- Mg4In5Al (No. 83): G0W0@r2SCAN hot-electron lifetime at 2 eV (G0W0) 10.2 fs, inelastic mean free path (IMFP) of 2 eV electrons from G₀W₀ 12.6 nm, inelastic mean free path (IMFP) of 5 eV electrons from G₀W₀ 2.58 nm, G0W0 hole lifetime at 2 eV 9.2 fs, G0W0 hole inelastic mean free path at 2 eV 9.5 nm
- wurtzite CoO: Boltzmann equation in r2SCAN+U relative contribution of phonon coherences to the lattice thermal conductivity at room temperature (BTE, r2SCAN+U) 0.13 %, mode-averaged phonon linewidth normalized by frequency at room temperature in r2SCAN with a Hubbard U correction 0.7 %
- A15 Mo3Si(1 1 1) surface: r2SCAN specific surface energy 3.05 J/m2
- Cd2ZnSe3 (No. 44): r2SCAN+rVV10 rigidity modulus 18 GPa, tensile modulus 50 GPa
- 1T-MoS2 (P-3m1): r2SCAN+rVV10 mass density 4.96 g cm⁻³, decomposition energy ΔEd (compound minus competing phases) 293 meV atom⁻¹, crystal binding energy relative to isolated atoms 4.75 eV per atom, DOS at EF 0.36 per eV per atom [observed: MoS2 (P63/mmc): cohesive energy = 5.13 eV per atom (heats of formation); MoS2 (hexagonal, molybdenite, P63/mmc): density = 5.06 g/cm³ (288 K)]
- BiSc3Te2 (No. 71): r2SCAN+rVV10, with independent particles film extinction coefficient at 193 nm 1.86, optical constant n of the film at a wavelength of 193 nm 1.93
- chalcopyrite CdSiP2: r2SCAN phonon thermal conductivity κph in the direction where it is highest, from the Boltzmann equation with r2SCAN at room temperature 13.09 W m-1 K-1
- Sc4Bi3Te (Cmmm): Eliashberg theory (on r2SCAN's linear response, with PBEsol's spin-orbit correction) Sommerfeld coefficient γ (r2SCAN, SOC-corrected where applicable) 8.06 mJ/(mol K²), superconducting transition temperature from anisotropic Eliashberg theory in r2SCAN, including any correction for spin-orbit coupling 0.0 K, electron-phonon interaction constant λ 0.20, isotropic Eliashberg Tc 0.0 K, λep⟨(ħω)²⟩ in r²SCAN, including any correction for spin–orbit coupling 68 meV², Allen-Dynes logarithmic average frequency ωln (r2SCAN, any SOC correction included) 15.8 meV
- ScSbS3 (No. 11): MPB, on r2SCAN+rVV10 with the gap of HSE06 minimum waveguide pitch (two guides, λ = 1550 nm) 1185 nm
- GaTiTaO6 (No. 102): HSE06, with a core hole difference between the highest and lowest site-resolved oxygen 1s binding energies in HSE06 0.16 eV
- HfSiTe3 (No. 62): r2SCAN+rVV10 mass density 6.28 g cm⁻³, decomposition energy ΔEd (compound minus competing phases) 164 meV atom⁻¹, crystal binding energy relative to isolated atoms 4.26 eV per atom
- SrCu2GeSe4 (No. 40): r2SCAN+rVV10 a-axis lattice thermal conductivity at room temperature (r2SCAN, phonon BTE) 1.61 W m-1 K-1, r2SCAN lattice thermal conductivity κL in the b direction at room temperature from the phonon Boltzmann equation 1.12 W m-1 K-1, κL,c(300 K) from DFT (r2SCAN) + phonon BTE 1.72 W m-1 K-1, phonon mean free path at 50% cumulative lattice thermal conductivity at room temperature (BTE, r2SCAN) 35.4 nm, lattice contribution to the thermal conductivity at room temperature (directional average, single isotope per element, r2SCAN + BTE) 1.49 W m-1 K-1, Γ_4ph/Γ_total of heat-carrying phonons at room temperature (r2SCAN, BTE) 7.0 %